Simulation summary

When SnAuCa in No. 44 is calculated with DFT-r2SCAN, the Im ε_inter at ħω = 0.5 eV is 14, the Im ε_inter at ħω = 0.75 eV is 16, the Im ε_inter at ħω = 1 eV is 16, the Im ε_inter at ħω = 1.25 eV is 12, the Im ε_inter at ħω = 1.5 eV is 17 and the Im ε_inter at ħω = 2 eV is 19.
We ran DFT-r2SCAN on HoPtAl in Pnma and found that its Im ε_inter at ħω = 0.5 eV is 42, its Im ε_inter at ħω = 0.75 eV is 44, its Im ε_inter at ħω = 1 eV is 42, its Im ε_inter at ħω = 1.25 eV is 35, its Im ε_inter at ħω = 1.5 eV is 24 and its Im ε_inter at ħω = 2 eV is 15.
When Au2PtSb6 in No. 162 is calculated with r²SCAN+rVV10, the Im ε_inter at ħω = 0.5 eV is 107, the Im ε_inter at ħω = 0.75 eV is 69, the Im ε_inter at ħω = 1 eV is 53, the Im ε_inter at ħω = 1.25 eV is 40, the Im ε_inter at ħω = 1.5 eV is 33 and the Im ε_inter at ħω = 2 eV is 32.
When Zn3RhSr2Ge4 in No. 115 is calculated with DFT-r2SCAN, the Im ε_inter at ħω = 0.5 eV is 69, the Im ε_inter at ħω = 0.75 eV is 40, the Im ε_inter at ħω = 1 eV is 35, the Im ε_inter at ħω = 1.25 eV is 20, the Im ε_inter at ħω = 1.5 eV is 14 and the Im ε_inter at ħω = 2 eV is 9.2.
We ran DFT-r2SCAN on ScAg2 in I4/mmm and found that its Im ε_inter at ħω = 0.5 eV is 11, its Im ε_inter at ħω = 0.75 eV is 11, its Im ε_inter at ħω = 1 eV is 15, its Im ε_inter at ħω = 1.25 eV is 21, its Im ε_inter at ħω = 1.5 eV is 17 and its Im ε_inter at ħω = 2 eV is 19.
When YMg9Cu3 in C2/m is calculated with DFT-r2SCAN, the Im ε_inter at ħω = 0.5 eV is 128, the Im ε_inter at ħω = 0.75 eV is 63, the Im ε_inter at ħω = 1 eV is 40, the Im ε_inter at ħω = 1.25 eV is 26, the Im ε_inter at ħω = 1.5 eV is 20 and the Im ε_inter at ħω = 2 eV is 19.
When Ga2Cu4La3 in No. 12 is calculated with DFT-r2SCAN, the Im ε_inter at ħω = 0.5 eV is 78, the Im ε_inter at ħω = 0.75 eV is 61, the Im ε_inter at ħω = 1 eV is 42, the Im ε_inter at ħω = 1.25 eV is 30, the Im ε_inter at ħω = 1.5 eV is 22 and the Im ε_inter at ħω = 2 eV is 15.
When La4GeBiTe2 in No. 10 is calculated with r²SCAN+rVV10, the Im ε_inter at ħω = 0.5 eV is 1.1, the Im ε_inter at ħω = 0.75 eV is 0.34, the Im ε_inter at ħω = 1 eV is 1.3, the Im ε_inter at ħω = 1.25 eV is 5.5, the Im ε_inter at ħω = 1.5 eV is 8.3 and the Im ε_inter at ħω = 2 eV is 7.1.
We ran DFT-r2SCAN on PtYB4 in No. 139 and found that its Im ε_inter at ħω = 0.5 eV is 41, its Im ε_inter at ħω = 0.75 eV is 28, its Im ε_inter at ħω = 1 eV is 27, its Im ε_inter at ħω = 1.25 eV is 21, its Im ε_inter at ħω = 1.5 eV is 18 and its Im ε_inter at ħω = 2 eV is 15.
When Rh2HfMg in No. 123 is calculated with DFT-r2SCAN, the Im ε_inter at ħω = 3 eV is 9.2 and the Im ε_inter at ħω = 5 eV is 13.
We ran r²SCAN+rVV10 on Bi4In3Mg4 in No. 71 and found that its Im ε_inter at ħω = 0.5 eV is 39, its Im ε_inter at ħω = 0.75 eV is 38, its Im ε_inter at ħω = 1 eV is 34, its Im ε_inter at ħω = 1.25 eV is 42, its Im ε_inter at ħω = 1.5 eV is 34 and its Im ε_inter at ħω = 2 eV is 30.
When Ir2MgSi2 in No. 129 is calculated with DFT-r2SCAN, the Im ε_inter at ħω = 0.5 eV is 35, the Im ε_inter at ħω = 0.75 eV is 30, the Im ε_inter at ħω = 1 eV is 25, the Im ε_inter at ħω = 1.25 eV is 26, the Im ε_inter at ħω = 1.5 eV is 29 and the Im ε_inter at ħω = 2 eV is 25.